Simulation summary

OH-terminated α-cristobalite SiO₂(101) bearing 4.9 single Si–OH groups per square nanometer, C atom (in C3H9ClSbSiTe; bonded to 3 H and Si; one of 3 alike) of the adsorbed product of the step O-SbCl2* + Te(SiMe3)2 → O-SbCl(Te(SiMe3))* + SiMe3Cl (earlier: SbCl3 binds at O-H and loses Cl as HCl), coverage 0.61 per nm²; HSE06 ΔSCF on r2SCAN+rVV10 geometries (remark: its lab check passed, but had no case like this; the product may have lower forms; less sure, as electrons probably drifted into a level that the hole pulls down); C 1s core ionization energy (relative to the vacuum level of the surface with no adsorbate, calibrated using one experimental peak) 289.45 eV
baddeleyite-type HfO₂, magnesium incorporated on the hafnium sublattice next to sulfur incorporated on the oxygen sublattice, in its lowest form at each charge; HSE06 (remark: its two charges lie on unlike sites or axes; not checked against measurements); thermodynamic transition level ε(0/-2) relative to the valence band maximum at a hydrostatic volumetric strain of -1.5% 2.612 eV; thermodynamic transition level ε(0/-2) relative to the valence band maximum at a hydrostatic volumetric strain of +1.5% 2.623 eV; defect level E(0/-2) − Ev, (001) biaxial strain of -2% 2.774 eV; defect level E(0/-2) − Ev, (001) biaxial strain of +2% 2.539 eV; thermodynamic transition level ε(0/-2) relative to the valence band maximum, uniaxial stress along [100] giving +1% strain 2.643 eV